Simulation summary

When Pd3Ag3Sn2 (space group R-3m) is calculated with PET-OMat-S (machine-learned potential), the frequency of the lowest Γ-point optical mode (negative values denote imaginary frequencies) is 39.82 cm⁻¹.